compound & space group & case & method & enthalpy relative to the Pmmm phase [meV/atom] \\
\hline
BaBrI$_{2}$K & Pmmm, orthorhombic & at 1.5 GPa, started as P21/m & PET-OMat-S (machine-learned potential) & -142.0 \\